{"formula": "PtZn₃", "sg": "#25", "xc": "BEEF-vdW", "volume per atom [Å³ per atom]": 15.0}
{"formula": "1T-hafnium diselenide", "case": "P = 3 GPa", "xc": "r²SCAN+D3(BJ)", "volume per atom [Å³ per atom]": 23.3}
{"formula": "Ta₂Ni₂Sn", "sg": "#65", "xc": "LDA", "volume per atom [Å³ per atom]": 14.9}
{"formula": "BaYPt₂", "sg": "#38", "xc": "r2SCAN", "volume per atom [Å³ per atom]": 26.5}